formula, case, functional, remark, result
BH2OC(CH3)(CHC(CH3)(O))* → acac* + BH2* on Ru(0001), acac: acetylacetonate, r²SCAN+rVV10//rev-vdW-DF2, not checked against measurements, "reaction energy relative to isolated adsorbed species, without coadsorbate interactions 0.39 eV"
amorphous SiO2 surface with an OH density of 4.1 nm⁻², "reaction O-[C4H12NSi]* + HfCp(NMe2)3 → O-Hf(C5H5)(NMe2)2* + [C4H12NSi]NMe2 (HfCp(NMe2)3 = (cyclopentadienyl)tris(dimethylamido)hafnium) at a full inhibitor layer of bis(dimethylamino)dimethylsilane (bound by SiMe2(NMe2)2 + H* → SiC4H12N* + C2H7N; 2.1 per nm²), supercell area of 1.45 nm²", rev-vdW-DF2//r²SCAN+rVV10, not checked against measurements; one patch of a glass that a learned potential made; the slab has a lower form, "ΔE, separated reactants → adsorbed products 0.85 eV; energy of the separated products relative to the separated reactants -0.34 eV"
the reaction CH3C(O)O* → CH2C(O)O* + H* on Rh(111), -, r²SCAN+rVV10//rev-vdW-DF2, not checked against measurements; the slab's lower magnetic state isn't used, "reaction energy relative to isolated adsorbed species, without coadsorbate interactions 0.23 eV"
TaF* + H* → Ta* + HF* on an Si-terminated TaSi2(10-12) slab, -, optB88-vdW//rev-vdW-DF2, this method puts whole depositions too far uphill, "reaction energy relative to isolated adsorbed species, without coadsorbate interactions 2.69 eV"
reaction Mo(PhEt)2* → Mo(PhEt)* + PhEt* on Mo(110), PhEt: ethylbenzene, rev-vdW-DF2, this method puts whole depositions too far uphill, "reaction energy relative to isolated adsorbed species, without coadsorbate interactions -3.34 eV"
decomposition of adsorbed CH3CC to adsorbed CH3C and adsorbed atomic carbon on Si-terminated Mo3Si(110), -, rev-vdW-DF2, not checked against measurements, "reaction energy relative to isolated adsorbed species, without coadsorbate interactions 0.89 eV"
clean TiN(100), "reaction Mo(PhEt)2 → C16H19Mo* + H* (by C-H scission, on the surface's metal atoms; Mo(PhEt)2 = bis(ethylbenzene)molybdenum) at a full inhibitor layer of 3-hexyne (bound by hexyne → C6H9* + ½ H2; 2.8 per nm²), less one molecule per cell,, supercell area of 1.78 nm²", optB88-vdW//r²SCAN+rVV10, not checked against measurements; a spectator ligand has slipped on or left its metal; a structure isn't fully relaxed, "ΔE, separated reactants → adsorbed products 0.11 eV"
splitting of Si(CH3)3* into co-products Si(CH3)2* and CH3* on the (111) face of iridium, -, optB88-vdW//rev-vdW-DF2, not checked against measurements, "reaction energy relative to isolated adsorbed species, without coadsorbate interactions -0.41 eV"
Ti(0001) with 0.8×10¹⁴ F/cm² on its terrace, "etch step *Ti + *F → TiF(g) (the Ti is an adatom, and takes F from the terrace), cell area 1.19 nm²", rev-vdW-DF2//r²SCAN+rVV10, not checked against measurements; its electronic state is in doubt; r2SCAN+rVV10's magnetism here may be an artefact, "energy change of the surface reaction up to the adsorbed products, without desorption 0.29 eV"
"a-SiOₓ (x = 1.75, Si40O70 model)", "reaction Si-Si + H2O → Si-OH + H-Si of one molecule with one Si-Si bond, at one 2.32 Å bond picked for a low transition state and as typical, with the attacked Si bonded to 3 O and 1 Si, and the leaving Si to 3 O and 1 Si at angles of 103°, 111° and 119° to the bond", rev-vdW-DF2 on r²SCAN+rVV10 geometries, the same calculation in r2SCAN+rVV10 missed its lab check on reaction energies; the glass is a bond-switching model; other bonds change too, reaction energy relative to the gas-phase molecule and the pristine glass (negative = exothermic) -0.26 eV
"bare cubic TaN(100), distorted", "reaction H2 → H* + H* (with one H going to the surface's N), supercell area of 1.54 nm²", RPBE//r²SCAN+rVV10, not checked against measurements; a structure isn't fully relaxed; its electronic state is in doubt; the ideal slab's distortion is peculiar to this cell, "ΔE, separated reactants → adsorbed products -0.17 eV"
"OH-terminated wz-CoO(0001), 5.7 bridge-bonded OH per nm², a model for cobalt's native oxide", "reaction Ru(tmm)(CO)3 → Ru(tmm)(CO)2* + CO (Ru(tmm)(CO)3 = tricarbonyl(trimethylenemethane)ruthenium) at a full inhibitor layer of acetylacetone (enol) (bound by Hacac + OH* → C5H7O2* + H2O; 2.8 per nm²), supercell area of 1.40 nm²", r²SCAN+rVV10, not checked against measurements, "ΔE, separated reactants → adsorbed products 1.48 eV; energy of the separated products relative to the separated reactants 1.62 eV"
the reaction Cu(CH3N(CH3)CH2C(CH3)O)(dmap)* → Cu(dmap)* + CH3N(CH3)CH2C(CH3)O* on Cu(111), dmap: 1-dimethylamino-2-propoxide, rev-vdW-DF2, this method puts whole depositions too far uphill, "reaction energy relative to isolated adsorbed species, without coadsorbate interactions 0.10 eV"
amorphous TiO2 with 4.1 OH per nm², "reaction BuPO3H2* → BuPO3H2 at a full inhibitor layer of butylphosphonic acid (bound by BuPO3H2 + OH* → PC4H10O3* + H2O; 3.4 per nm²), 1.46 nm² cell", optB88-vdW//r²SCAN+rVV10, r2SCAN+rVV10 missed its lab check on layers' densities and losses; one patch of a glass that a learned potential made, reaction energy excluding product desorption 1.19 eV; reaction energy including product desorption 2.93 eV; energy of desorption of the volatile product 1.74 eV
reaction SiC* → C* + Si* on Si-terminated MnP-type RhSi(011) (axes b < a < c), -, r²SCAN+rVV10//rev-vdW-DF2, not checked against measurements; the surface itself rearranges, "reaction energy relative to isolated adsorbed species, without coadsorbate interactions -0.08 eV"
acetylacetonate ligand transfer to the Al/Ni-terminated NiAl(110) surface (Al(C2H5)(acac)* → Al(C2H5)* + acac*), acac: acetylacetonate, RPBE//rev-vdW-DF2, this method puts whole depositions too far uphill, "reaction energy relative to isolated adsorbed species, without coadsorbate interactions 0.79 eV"
amorphous organosilicate dielectric (SiCOH) containing one -CH3 group per silicon atom (simulated as Si22C22O33H66), "reaction Si-CH3 + HCl → Si-Cl + CH4 of one molecule with one Si-CH3 bond, for one 1.85 Å Si–C bond selected for low product energy, attacked Si coordinated by 2 O and 2 C, leaving C by 3 H and 1 Si, at 110°, 111° and 112° to the breaking bond", r²SCAN on r²SCAN+rVV10 geometries, the same calculation in r2SCAN+rVV10 missed its lab check on reaction energies; the glass is a bond-switching model, "reaction energy ΔE (from the isolated molecule and bare glass, byproduct released as gas, negative if favorable) -1.25 eV"
reaction BC* → B* + C* on Ru/Si-terminated CsCl-type RuSi(110), -, RPBE//rev-vdW-DF2, not checked against measurements; the surface itself rearranges, "reaction energy relative to isolated adsorbed species, without coadsorbate interactions 0.87 eV"
a-Si3N4 with an areal density of 4.3 per nm² for NH2 and 4.3 per nm² for NH, "reaction N-H* + Hf(MeCp)2Me(OMe) → N-Hf(MeCp)2Me* + MeOH (Hf(MeCp)2Me(OMe) = methoxo(methyl)bis(methylcyclopentadienyl)hafnium) at a full inhibitor layer of acetylacetone (enol) (bound by Hacac + NH2* → C5H7O2* + NH3; 3.4 per nm²), less one molecule per cell,, supercell area of 1.16 nm²", ωB97M-V//r²SCAN+rVV10, not checked against measurements; its edge-sharing tetrahedra may be unusually reactive; one patch of a glass that a learned potential made; the slab has a lower form, energy of the separated products relative to the separated reactants 1.40 eV
amorphous Al2O3 surface with an OH density of 7.2 nm⁻², "reaction O-H* + SiMe3(NMe2) → O-SiMe3* + HNMe2 (SiMe3(NMe2) = (dimethylamino)trimethylsilane), supercell area of 1.11 nm²", optB88-vdW//r²SCAN+rVV10, not checked against measurements; one patch of a glass that a learned potential made; the slab has a lower form, energy of the separated products relative to the separated reactants -1.10 eV
the reaction Hf(Cp)* → Hf(cyclo[CCHCHCHCH])* + H* on Si-terminated HfSi(210) (axes b < c < a), -, rev-vdW-DF2, this method puts whole depositions too far uphill, "reaction energy relative to isolated adsorbed species, without coadsorbate interactions 0.33 eV"
CH3CH* dissociation to CH3* + CH* on Al3Ta(110)-Al, -, optB88-vdW//rev-vdW-DF2, not checked against measurements, "reaction energy relative to isolated adsorbed species, without coadsorbate interactions 0.17 eV"
Al–acac cleavage in Al(N(CH3)2)2(acac)* yielding Al(N(CH3)2)2* + acac* on the Al/Co-terminated CoAl(110) slab, acac: acetylacetonate, r²SCAN+rVV10//rev-vdW-DF2, this method puts whole depositions too far uphill; the slab's lower magnetic state isn't used, "reaction energy relative to isolated adsorbed species, without coadsorbate interactions 0.51 eV"
otherwise H-passivated Si(001)-2×1 surface, "reaction GeH3* + H* → GeH2* + H2(g) (elimination from an adsorbed fragment; the group's H leaves with the other site's H) at the two atoms of one dimer (Ge-GeH3 and Ge-H), surface supercell of 2.36 nm²", RPBE//r²SCAN+rVV10, not checked against measurements, energy change of reaction to the separated products at the most favorable site identified 0.93 eV
MoO(NH)Cl(a) + H(a) → MoO(NH)(a) + HCl(a) step on a β-Mo2N(001) slab with both Mo and N in the terminating layer, -, r²SCAN+rVV10//rev-vdW-DF2, this method puts whole depositions too far uphill, "reaction energy relative to isolated adsorbed species, without coadsorbate interactions 1.60 eV"
"loss of one H atom from adsorbed CH2NH to the surface, forming CH2N* and H*, on Si-terminated WSi2(112) in the tetragonal phase", -, RPBE//rev-vdW-DF2, not checked against measurements, "reaction energy relative to isolated adsorbed species, without coadsorbate interactions -0.19 eV"
borophosphosilicate glass (BPSG) with 3 B and 2 P atoms per 14 Si atoms (Si28B6P4O75 cell), "reaction B-O + HCl → B-Cl + H-O of one molecule with one B-O bond, local geometry of one site picked for a low-energy final state: 1.35 Å bond from the attacked B (3 O ligands) to the leaving O (bound to 1 B and 1 Si, 134° apart)", PBE0-D3(BJ) on r²SCAN+rVV10 geometries, the same calculation in r2SCAN+rVV10 missed its lab check on reaction energies; the glass is a bond-switching model; the attacked bond doesn't fully break, reaction energy relative to the gas-phase molecule and the pristine glass (negative = exothermic) -0.49 eV
reaction Ti(cyclo[CCHCHCHCHCH])(C6H6)* → Ti(C6H6)* + cyclo[CCHCHCHCHCH]* on Si-terminated C49-TiSi2(021) (axes a < c < b), -, RPBE//rev-vdW-DF2, this method puts whole depositions too far uphill, "reaction energy relative to isolated adsorbed species, without coadsorbate interactions -1.27 eV"
clean Si(001)-2×1, "reaction GeH3Cl(g) → GeH3* + Cl* (dissociative adsorption; the two halves go to facing atoms of two dimer rows) at whichever two nearby dimer atoms give the lowest path (bare Si and bare Si), 2.36 nm² cell", rev-vdW-DF2//r²SCAN+rVV10, "not checked against measurements; a state with two lone dangling bonds may have a lower, spin-polarized form", reaction energy from separated reactants to product -2.06 eV
reaction chd* → cyclo[CH2CHCHCHCHCH]* + H* on Si-terminated Mo5Si3(110), "chd: 1,3-cyclohexadiene", optB88-vdW//rev-vdW-DF2, not checked against measurements, "reaction energy relative to isolated adsorbed species, without coadsorbate interactions 0.16 eV"
amorphous HfO2 surface with an OH density of 6.7 nm⁻², "reaction O-H* + HfCl4 → O-HfCl3* + HCl at a full inhibitor layer of butylamine (bound by BuNH2 + OH* → C4H10N* + H2O; 4.2 per nm²), less one molecule per cell,, supercell area of 1.19 nm²", ωB97M-V//r²SCAN+rVV10, not checked against measurements; one patch of a glass that a learned potential made, "ΔE, separated reactants → adsorbed products -1.16 eV"
Hf2Si2O5N2 with an amorphous structure, "reaction Hf-O + HF → Hf-F + H-O of one molecule with one Hf-O bond, averaged over 2 representative bonds", PBE0-D3(BJ) on r²SCAN+rVV10 geometries, the same calculation in r2SCAN+rVV10 missed its lab check on reaction energies; a learned potential made the glass; the search is unsure in glasses with a metal; many such bonds gave no path; at some sites the attacked bond doesn't fully break, reaction energy relative to the gas-phase molecule and the pristine glass (negative = exothermic) -0.02 eV